Computed values

| crystal | symmetry | system | functional | remark | result |
|---|---|---|---|---|---|
| Ta5NbC3 | #1 | - | r2SCAN | - | density of states within about 0.4 eV of the Fermi level 0.256 states/eV per atom |
| In2Al5AsSb3P3 | #8 | - | LDA | doubtful: it includes the strain energy of another functional's geometry | energy of mixing from In2Al5AsSb6 and In2Al5AsP6 in the P1 structure 30.99 meV/atom |
| Zn2SSe | P3m1 | (11-20) surface, 5.9 Å film | HSE06@PBE | - | electron affinity 3.34 eV |
| W3Ge2Si4 | #12 | (100)-oriented surface, t_film = 6.0 Å | PBEsol | - | density of states within about 0.2 eV of the Fermi level 0.406 states/eV per atom |
| α2-trititanium aluminide | - | Si_Al center, 1 in every 6 substituted | LDA | doubtful: it includes the strain energy of another functional's geometry | substitution energy -0.97 eV |
| YSc2In2N5 | #12 | (100)-oriented surface, t_film = 9.4 Å | PBEsol | - | mean distance to the nearest neighbour 2.170 Å; distance between the film's outermost nuclei 8.037 Å; shortest distance between two atoms 2.012 Å |
| In5AlP6 | Pm | neutral Al-on-In antisite (site 1 of 5), 24-atom cell | PBE | - | mean outward shift of the defect site's first shell of neighbours -0.132 Å; largest shift of a host atom 0.154 Å |
| GaAlNAs | #160 | (11-20)-oriented surface, t_film = 5.4 Å | r2SCAN+rVV10 | - | ionization energy 5.27 eV |
| ordered Li2CdSi0.5Ge0.5O4 | #5 | - | PBE+D3 | - | volume 12.3 Å³ per atom |
| In2GaN3 | #156 | neutral H_i center, 36 atoms per supercell, pure elements as reference | r2SCAN | doubtful: it includes the strain energy of another functional's geometry | formation energy 1.37 eV |
| InBNP | #160 | - | PBEsol | doubtful: it includes the strain energy of another functional's geometry | formation energy -0.31 eV per atom |
| Al2BN3 | #36 | (100)-oriented surface, t_film = 4.5 Å | r2SCAN+D4 | - | ionization energy 4.63 eV |